With HSE06, we obtain for tetragonal As2BaNiRu (I-4m2) a C33 of 110.2 GPa, a C44 of 46.25 GPa, a ν (Hill average) of 0.255, an isotropic aggregate V_P of 4.552 km s⁻¹, a polycrystalline shear wave velocity of 2.611 km s⁻¹ and a Debye temperature (elastic) of 316.9 K.

With HSE06, we obtain for trigonal AlAs2Ga5Sb4 (P3m1) a C33 of 122.0 GPa, a C44 of 32.19 GPa, a ν (Hill average) of 0.241, a theoretical Vickers hardness (H_v, empirical model) of 5.156 GPa, an isotropic aggregate V_P of 4.426 km s⁻¹ and a polycrystalline shear wave velocity of 2.584 km s⁻¹.

With HSE12s, we obtain for tetragonal AgIn2LiSe4 (I-4) a C33 of 54.02 GPa, a C44 of 22.70 GPa, a highest Gamma-point phonon wavenumber of the calculated cell of 315.3 cm⁻¹, a ν (Hill average) of 0.328, an isotropic aggregate V_P of 3.475 km s⁻¹ and a polycrystalline shear wave velocity of 1.759 km s⁻¹.

With rVV10, we obtain for trigonal ordered Ti0.5Zr0.5S0.5Se1.5 (P3m1) a C33 of 43.86 GPa, a C44 of 11.66 GPa and a ν (Hill average) of 0.241.